Simulation summary

VHf2NbC4 (space group P-1), C-site B (B(C)) (next to 3 Hf, 1 Nb and 2 V), 1 in 16 by HSE12 → mean density of states in a window of roughly ±0.4 eV centred on E_F 0.275 states/eV per atom
(10-10)-oriented Au2In6Sn surface (space group P-3m1), 4.0 Å film by DFT-HSE06 → calculated E_g 0.00 eV